* polar Pca2₁ HfO2 with cation-site Gd and anion-site F fractions of 3.12% and 1.56% respectively, fully relaxed (zero stress), one Hf31GdO63F SQS realization, single ferroelectric domain, Voigt axes 1 ∥ long lattice vector and 3 ∥ P counted from fluorite: HSE06 hybrid DFT (remark: not checked against measurements) piezoelectric coefficient d33 -1.7 pm/V, piezoelectric coefficient d31 -3.9 pm/V, piezoelectric coefficient d32 -1.5 pm/V, piezoelectric coefficient d15 -3.5 pm/V, piezoelectric coefficient d24 5.5 pm/V, d33,f of a substrate-clamped film along the c axis -3.20 pm/V